Formula; Space group; System; Theory; Ordering energy ΔE_ord from a machine-learned interatomic potential, in cells optimised with that potential and not with DFT [meV atom⁻¹]
orthorhombic Ag4Pd5Sm; Cmmm, #65; pair: Ag Pd; a learned potential, in random cells that it relaxed and DFT didn't; 96
rhombohedral B4CScTi2; R-3m, #166; pair: Sc Ti; a learned potential, in random cells that it relaxed and DFT didn't; 30